Relaxed structures from a DFT study of Tl on Si's site at the 90° Shockley partial in Si (Fd-3m)

They can include metastable forms and reference structures, such as a clean host or a free molecule. Learned potentials proposed many of the starting structures, and made any amorphous part.

The defect in the dipole's cell (Si575Tl, charge -1), relaxed in r2SCAN:
576
Lattice="18.8433 -18.9121 -0.0004 21.0148 18.9121 -0.0003 0 0 15.3992" pbc="T T T"
Si 23.081 -12.989 0.044
Si 18.671 -12.198 0.042
Si 25.253 -12.158 0.035
Si 11.934 -9.845 0.035
Si 18.64 -9.839 -0.001
Si 14.172 -9.045 0.002
Si 9.706 -5.785 0.048
Si 30.72 5.798 0.048
Si 28.523 9.858 0.019
Si 15.169 12.169 0.034
Si 21.005 -16.148 0.106
Si 16.554 -15.344 0.097
Si 16.456 -12.985 0.052
Si 7.477 -6.654 0.054
Si 9.697 -3.369 0.069
Si 31.777 -2.887 0.128
Si 5.064 -2.747 0.113
Si 35.356 2.765 0.111
Si 8.644 2.896 0.128
Si 30.73 3.382 0.069
Si 4.337 3.572 0.102
Si 32.951 6.668 0.054
Si 21.753 12.207 0.053
Si 17.345 12.999 0.051
Si 23.967 12.998 0.053
Si 17.242 15.355 0.103
Si 23.867 15.359 0.099
Si 19.408 16.19 0.094
Si 37.936 -0.373 0.192
Si 2.478 0.407 0.199
Si 4.735 -0.391 0.266
Si 35.681 0.412 0.263
Si 31.335 -0.608 0.534
Si 9.087 0.618 0.533
Si 29.065 -0.619 1.422
Si 11.357 0.626 1.421
Si 15.745 -0.396 1.686
Si 22.417 -0.384 1.748
Si 18.008 0.396 1.747
Si 24.681 0.404 1.687
Si 26.371 -5.926 1.839
Si 26.435 -3.588 1.799
Si 13.149 -3.472 1.822
Si 19.902 -3.538 1.822
Si 28.649 -2.901 1.782
Si 15.45 -2.741 1.815
Si 22.139 -2.733 1.811
Si 18.287 2.744 1.811
Si 24.975 2.749 1.815
Si 11.773 2.908 1.781
Si 27.276 3.483 1.821
Si 13.987 3.593 1.798
Si 20.525 3.557 1.821
Si 14.051 5.932 1.837
Si 22.887 6.673 1.839
Si 22.984 9.004 1.78
Si 15.296 -9.835 1.931
Si 21.946 -9.842 1.917
Si 28.517 -9.799 1.862
Si 17.527 -9.051 1.918
Si 24.141 -9.036 1.905
Si 30.739 -6.789 1.857
Si 17.561 -6.688 1.874
Si 24.165 -6.693 1.862
Si 13.085 -5.852 1.879
Si 19.793 -5.897 1.864
Si 20.635 5.917 1.865
Si 27.339 5.864 1.878
Si 16.255 6.702 1.862
Si 9.685 6.797 1.857
Si 16.246 9.05 1.882
Si 11.899 9.807 1.861
Si 18.432 9.844 1.907
Si 25.163 9.837 1.896
Si 17.693 -16.137 2.03
Si 19.89 -15.345 2.023
Si 13.092 -13.012 1.985
Si 19.785 -12.99 1.973
Si 15.318 -12.205 1.971
Si 21.983 -12.196 1.964
Si 10.817 -9.023 1.961
Si 10.827 -6.618 1.962
Si 32.918 -5.983 1.966
Si 6.31 -5.888 1.985
Si 32.859 -3.65 2.04
Si 6.245 -3.512 2.024
Si 34.987 -2.756 2.039
Si 8.465 -2.648 2.029
Si 31.959 2.66 2.031
Si 5.436 2.775 2.037
Si 34.179 3.529 2.024
Si 7.566 3.663 2.04
Si 7.506 5.993 1.966
Si 29.597 6.631 1.96
Si 29.613 9.037 1.96
Si 18.448 12.205 1.969
Si 25.098 12.214 1.974
Si 20.632 13.05 1.966
Si 20.518 15.392 2.002
Si 22.73 16.158 2.032
Si 1.409 -0.395 2.118
Si 39.013 0.415 2.116
Si 34.62 -0.409 2.213
Si 5.806 0.431 2.21
Si 8.084 -0.311 2.393
Si 32.339 0.323 2.393
Si 12.367 -0.311 3.416
Si 28.051 0.314 3.417
Si 25.757 -0.399 3.586
Si 14.659 0.394 3.586
Si 29.653 -3.748 3.733
Si 16.553 -3.536 3.746
Si 23.205 -3.529 3.739
Si 12.02 -2.65 3.74
Si 18.815 -2.747 3.743
Si 25.428 -2.741 3.715
Si 19.085 -0.397 3.679
Si 21.341 0.414 3.679
Si 14.983 2.731 3.715
Si 28.399 2.656 3.739
Si 21.611 2.765 3.743
Si 17.199 3.514 3.739
Si 23.874 3.556 3.747
Si 10.771 3.756 3.732
Si 18.639 -9.839 3.847
Si 25.224 -9.824 3.834
Si 27.42 -9.05 3.788
Si 20.853 -9.046 3.836
Si 14.199 -6.664 3.808
Si 20.885 -6.688 3.793
Si 27.426 -6.731 3.768
Si 29.645 -6.053 3.77
Si 16.453 -5.899 3.793
Si 23.1 -5.885 3.782
Si 17.302 5.859 3.781
Si 23.969 5.92 3.793
Si 10.779 6.062 3.77
Si 12.998 6.739 3.769
Si 19.499 6.669 3.792
Si 26.226 6.677 3.808
Si 19.405 8.994 3.834
Si 12.998 9.06 3.789
Si 15.194 9.832 3.835
Tl 21.787 9.851 3.843
Si 16.554 -15.344 3.947
Si 16.456 -12.985 3.901
Si 23.082 -12.989 3.895
Si 18.671 -12.199 3.892
Si 25.254 -12.157 3.885
Si 11.933 -9.845 3.885
Si 14.171 -9.045 3.851
Si 7.469 -6.656 3.904
Si 9.701 -5.789 3.899
Si 9.692 -3.373 3.92
Si 30.729 3.383 3.918
Si 30.719 5.799 3.898
Si 32.949 6.668 3.904
Si 26.248 9.058 3.85
Si 28.489 9.856 3.884
Si 15.17 12.167 3.886
Si 21.745 12.386 3.899
Si 17.343 13.003 3.895
Si 23.976 13.043 3.902
Si 23.897 15.388 3.947
Si 21.006 -16.148 3.956
Si 31.779 -2.887 3.977
Si 5.085 -2.719 3.962
Si 37.941 -0.386 4.049
Si 2.481 0.408 4.05
Si 35.357 2.762 3.961
Si 8.645 2.897 3.978
Si 4.338 3.571 3.954
Si 17.243 15.356 3.954
Si 19.417 16.171 3.956
Si 4.746 -0.373 4.116
Si 35.685 0.407 4.114
Si 31.335 -0.609 4.383
Si 9.087 0.619 4.383
Si 29.065 -0.619 5.271
Si 11.357 0.626 5.271
Si 15.745 -0.396 5.536
Si 24.682 0.404 5.535
Si 26.435 -3.588 5.648
Si 28.649 -2.901 5.631
Si 22.417 -0.384 5.597
Si 18.009 0.396 5.599
Si 11.773 2.908 5.632
Si 13.987 3.593 5.648
Si 28.517 -9.799 5.711
Si 30.739 -6.789 5.707
Si 17.561 -6.688 5.723
Si 24.165 -6.693 5.711
Si 13.084 -5.852 5.729
Si 19.793 -5.897 5.713
Si 26.371 -5.926 5.688
Si 13.149 -3.472 5.672
Si 19.902 -3.538 5.672
Si 15.45 -2.74 5.666
Si 22.139 -2.733 5.66
Si 18.288 2.745 5.659
Si 24.976 2.748 5.665
Si 27.276 3.483 5.672
Si 20.525 3.559 5.673
Si 14.051 5.933 5.691
Si 20.635 5.919 5.709
Si 27.339 5.864 5.729
Si 16.255 6.703 5.711
Si 9.685 6.797 5.707
Si 11.899 9.807 5.712
Si 13.091 -13.012 5.834
Si 19.785 -12.99 5.823
Si 15.318 -12.205 5.82
Si 21.982 -12.196 5.813
Si 15.296 -9.835 5.78
Si 21.946 -9.842 5.765
Si 17.527 -9.051 5.767
Si 10.816 -9.023 5.81
Si 24.141 -9.036 5.754
Si 10.826 -6.618 5.811
Si 32.918 -5.982 5.816
Si 6.311 -5.888 5.835
Si 7.506 5.993 5.816
Si 29.597 6.631 5.811
Si 22.886 6.679 5.755
Si 29.613 9.037 5.811
Si 16.245 9.05 5.778
Si 18.432 9.844 5.773
Si 25.164 9.838 5.814
Si 18.447 12.205 5.809
Si 25.099 12.215 5.817
Si 20.63 13.054 5.836
Si 17.693 -16.138 5.88
Si 19.89 -15.345 5.873
Si 32.859 -3.65 5.89
Si 6.245 -3.512 5.874
Si 34.988 -2.756 5.889
Si 8.465 -2.648 5.883
Si 31.959 2.66 5.879
Si 5.437 2.775 5.892
Si 34.179 3.528 5.872
Si 7.566 3.663 5.891
Si 22.985 9.008 5.903
Si 20.518 15.394 5.896
Si 22.73 16.159 5.878
Si 1.409 -0.394 5.968
Si 39.012 0.415 5.969
Si 34.62 -0.409 6.063
Si 5.807 0.431 6.069
Si 8.085 -0.31 6.245
Si 32.339 0.323 6.242
Si 12.375 -0.303 7.266
Si 28.051 0.313 7.266
Si 25.757 -0.399 7.435
Si 14.669 0.407 7.436
Si 19.085 -0.399 7.529
Si 21.341 0.408 7.529
Si 27.419 -9.051 7.638
Si 20.885 -6.688 7.642
Si 27.426 -6.732 7.617
Si 29.645 -6.054 7.62
Si 16.454 -5.899 7.643
Si 23.1 -5.885 7.631
Si 29.652 -3.749 7.582
Si 16.554 -3.537 7.596
Si 23.204 -3.529 7.588
Si 18.815 -2.749 7.593
Si 25.428 -2.742 7.564
Si 12.026 -2.644 7.59
Si 14.999 2.75 7.564
Si 28.401 2.655 7.588
Si 21.612 2.758 7.593
Si 17.222 3.541 7.588
Si 23.883 3.522 7.611
Si 10.77 3.756 7.583
Si 17.325 5.898 7.63
Si 10.776 6.061 7.621
Si 12.993 6.738 7.62
Si 19.541 6.701 7.641
Si 12.979 9.059 7.649
Si 23.081 -12.989 7.745
Si 18.671 -12.198 7.741
Si 25.253 -12.158 7.735
Si 11.934 -9.845 7.734
Si 18.64 -9.839 7.696
Si 25.222 -9.824 7.684
Si 14.172 -9.045 7.7
Si 20.853 -9.046 7.685
Si 14.199 -6.664 7.658
Si 9.706 -5.785 7.75
Si 30.72 5.798 7.748
Si 23.982 5.874 7.657
Si 26.23 6.675 7.662
Si 19.575 9.06 7.675
Si 26.295 9.06 7.716
Si 15.167 9.834 7.699
Si 21.801 9.842 7.726
Si 15.167 12.169 7.738
Si 21.753 12.209 7.733
Si 17.344 12.999 7.739
Si 21.005 -16.148 7.807
Si 16.554 -15.344 7.797
Si 16.456 -12.985 7.75
Si 7.477 -6.654 7.755
Si 9.697 -3.369 7.77
Si 31.778 -2.887 7.827
Si 5.064 -2.747 7.812
Si 35.356 2.765 7.811
Si 8.645 2.897 7.829
Si 30.73 3.382 7.768
Si 4.337 3.572 7.805
Si 32.951 6.668 7.754
Si 28.523 9.858 7.75
Si 23.967 12.999 7.75
Si 17.242 15.355 7.804
Si 23.867 15.36 7.796
Si 19.409 16.19 7.819
Si 37.936 -0.374 7.906
Si 2.478 0.407 7.9
Si 4.736 -0.39 7.964
Si 35.681 0.411 7.966
Si 31.335 -0.609 8.233
Si 9.089 0.619 8.235
Si 29.065 -0.621 9.12
Si 11.36 0.629 9.121
Si 15.747 -0.393 9.386
Si 22.418 -0.388 9.448
Si 18.009 0.398 9.447
Si 24.686 0.39 9.391
Si 26.371 -5.928 9.537
Si 26.434 -3.592 9.496
Si 13.151 -3.47 9.522
Si 19.903 -3.54 9.522
Si 28.648 -2.902 9.48
Si 15.451 -2.738 9.515
Si 22.139 -2.736 9.511
Si 18.288 2.747 9.509
Si 24.984 2.73 9.524
Si 11.777 2.91 9.481
Si 27.28 3.479 9.524
Si 13.991 3.597 9.498
Si 20.526 3.552 9.521
Si 14.053 5.935 9.539
Si 15.3 -9.834 9.628
Si 21.944 -9.842 9.615
Si 28.508 -9.8 9.565
Si 17.53 -9.051 9.616
Si 24.139 -9.037 9.603
Si 30.736 -6.788 9.558
Si 17.562 -6.688 9.573
Si 24.164 -6.694 9.561
Si 13.088 -5.851 9.579
Si 19.794 -5.898 9.563
Si 20.634 5.912 9.561
Si 27.344 5.861 9.579
Si 16.259 6.705 9.56
Si 22.87 6.698 9.572
Si 9.682 6.797 9.558
Si 16.279 9.049 9.603
Si 22.896 9.066 9.635
Si 11.888 9.807 9.569
Si 25.134 9.845 9.63
Si 18.48 9.851 9.609
Si 17.693 -16.134 9.731
Si 19.891 -15.344 9.723
Si 13.093 -13.013 9.684
Si 19.785 -12.989 9.673
Si 15.319 -12.204 9.669
Si 21.982 -12.195 9.663
Si 10.83 -9.022 9.666
Si 10.831 -6.617 9.662
Si 32.916 -5.981 9.667
Si 6.317 -5.887 9.685
Si 32.856 -3.65 9.741
Si 6.243 -3.514 9.723
Si 34.985 -2.759 9.739
Si 8.464 -2.648 9.731
Si 31.961 2.659 9.729
Si 5.435 2.769 9.74
Si 34.18 3.528 9.723
Si 7.564 3.66 9.741
Si 7.504 5.991 9.667
Si 29.602 6.629 9.663
Si 29.632 9.035 9.669
Si 18.442 12.207 9.66
Si 25.105 12.217 9.669
Si 20.642 13.002 9.668
Si 20.53 15.361 9.722
Si 22.728 16.153 9.729
Si 1.406 -0.398 9.817
Si 39.014 0.42 9.821
Si 34.618 -0.411 9.914
Si 5.802 0.422 9.914
Si 8.083 -0.311 10.093
Si 32.338 0.322 10.093
Si 12.376 -0.303 11.116
Si 28.053 0.309 11.116
Si 25.762 -0.414 11.286
Si 14.67 0.408 11.286
Si 29.649 -3.748 11.432
Si 16.555 -3.535 11.446
Si 23.204 -3.532 11.439
Si 25.43 -2.752 11.415
Si 18.817 -2.748 11.443
Si 12.025 -2.644 11.439
Si 19.086 -0.397 11.379
Si 21.343 0.409 11.378
Si 28.405 2.651 11.439
Si 15 2.751 11.415
Si 21.613 2.76 11.442
Si 17.223 3.542 11.438
Si 23.877 3.542 11.446
Si 10.772 3.757 11.432
Si 18.639 -9.839 11.547
Si 25.216 -9.825 11.534
Si 27.409 -9.05 11.488
Si 20.853 -9.046 11.536
Si 14.202 -6.663 11.508
Si 20.885 -6.689 11.493
Si 27.423 -6.731 11.468
Si 29.642 -6.052 11.47
Si 16.456 -5.898 11.493
Si 23.1 -5.887 11.482
Si 17.326 5.899 11.481
Si 23.973 5.907 11.492
Si 10.778 6.062 11.47
Si 12.997 6.739 11.468
Si 19.542 6.701 11.492
Si 26.228 6.676 11.507
Si 12.998 9.06 11.489
Si 19.57 9.061 11.535
Si 15.198 9.833 11.534
Si 21.789 9.849 11.546
Si 16.553 -15.341 11.646
Si 16.455 -12.983 11.601
Si 23.079 -12.991 11.594
Si 18.67 -12.198 11.591
Si 25.251 -12.159 11.585
Si 11.948 -9.845 11.584
Si 14.182 -9.044 11.551
Si 7.476 -6.654 11.604
Si 9.707 -5.786 11.599
Si 9.696 -3.37 11.619
Si 30.733 3.38 11.618
Si 30.725 5.796 11.598
Si 32.955 6.668 11.603
Si 26.26 9.059 11.55
Si 28.502 9.858 11.584
Si 15.17 12.168 11.585
Si 21.751 12.211 11.592
Si 17.345 13 11.595
Si 23.967 12.996 11.601
Si 23.866 15.358 11.647
Si 21.004 -16.15 11.656
Si 31.775 -2.886 11.677
Si 5.063 -2.749 11.662
Si 37.943 -0.39 11.749
Si 2.477 0.404 11.749
Si 35.358 2.761 11.661
Si 8.646 2.896 11.678
Si 4.337 3.569 11.653
Si 17.241 15.354 11.653
Si 19.418 16.163 11.656
Si 4.735 -0.393 11.814
Si 35.685 0.405 11.814
Si 31.333 -0.608 12.084
Si 9.088 0.618 12.083
Si 29.064 -0.621 12.973
Si 11.359 0.628 12.971
Si 15.746 -0.393 13.236
Si 24.686 0.39 13.229
Si 28.648 -2.902 13.333
Si 22.419 -0.388 13.296
Si 18.009 0.397 13.297
Si 11.776 2.91 13.331
Si 13.991 3.596 13.348
Si 28.508 -9.8 13.407
Si 30.737 -6.788 13.406
Si 17.562 -6.688 13.423
Si 24.164 -6.694 13.412
Si 13.088 -5.851 13.428
Si 19.794 -5.898 13.413
Si 26.371 -5.928 13.39
Si 26.435 -3.592 13.351
Si 13.151 -3.47 13.371
Si 19.903 -3.54 13.372
Si 15.451 -2.739 13.365
Si 22.139 -2.736 13.36
Si 18.288 2.747 13.36
Si 24.984 2.73 13.355
Si 27.28 3.479 13.369
Si 20.526 3.552 13.371
Si 14.053 5.935 13.388
Si 20.633 5.911 13.413
Si 27.344 5.861 13.426
Si 16.259 6.704 13.412
Si 22.869 6.698 13.423
Si 9.682 6.796 13.406
Si 22.896 9.066 13.447
Si 11.888 9.807 13.404
Si 13.093 -13.013 13.534
Si 19.785 -12.989 13.522
Si 15.32 -12.204 13.521
Si 21.982 -12.195 13.513
Si 15.3 -9.834 13.482
Si 21.944 -9.842 13.466
Si 17.53 -9.051 13.468
Si 10.831 -9.022 13.504
Si 24.139 -9.037 13.456
Si 10.831 -6.617 13.511
Si 32.916 -5.982 13.515
Si 6.317 -5.887 13.535
Si 7.504 5.991 13.516
Si 29.603 6.629 13.508
Si 16.279 9.049 13.455
Si 29.633 9.035 13.501
Si 25.134 9.845 13.48
Si 18.48 9.851 13.472
Si 18.442 12.207 13.516
Si 25.105 12.217 13.521
Si 20.642 13.002 13.53
Si 17.693 -16.134 13.577
Si 19.891 -15.344 13.572
Si 32.856 -3.65 13.588
Si 6.242 -3.514 13.574
Si 34.985 -2.759 13.588
Si 8.464 -2.649 13.581
Si 31.961 2.66 13.58
Si 5.435 2.768 13.588
Si 34.18 3.528 13.572
Si 7.564 3.66 13.59
Si 20.53 15.361 13.574
Si 22.728 16.153 13.581
Si 1.406 -0.398 13.668
Si 39.014 0.42 13.663
Si 34.619 -0.411 13.762
Si 5.801 0.422 13.763
Si 8.082 -0.311 13.942
Si 32.339 0.322 13.942
Si 12.375 -0.303 14.966
Si 28.051 0.313 14.967
Si 25.757 -0.399 15.137
Si 14.669 0.407 15.136
Si 19.085 -0.399 15.228
Si 21.341 0.408 15.227
Si 27.419 -9.051 15.338
Si 20.885 -6.688 15.343
Si 27.426 -6.732 15.319
Si 29.645 -6.054 15.32
Si 16.454 -5.899 15.343
Si 23.1 -5.885 15.332
Si 29.652 -3.749 15.283
Si 16.554 -3.537 15.296
Si 23.204 -3.529 15.29
Si 18.815 -2.749 15.292
Si 25.428 -2.742 15.266
Si 12.026 -2.645 15.288
Si 14.999 2.75 15.265
Si 28.401 2.655 15.289
Si 21.612 2.758 15.292
Si 17.221 3.541 15.289
Si 23.883 3.522 15.279
Si 10.77 3.756 15.281
Si 17.325 5.898 15.332
Si 23.983 5.873 15.326
Si 10.776 6.061 15.318
Si 12.994 6.738 15.317
Si 19.541 6.701 15.343
Si 12.979 9.059 15.328
Si 25.223 -9.824 15.384
Si 20.853 -9.046 15.387
Si 14.199 -6.664 15.358
Si 26.231 6.674 15.353
Si 19.576 9.059 15.395
Si 26.295 9.06 15.385
Si 15.168 9.834 15.37
Si 21.801 9.841 15.366
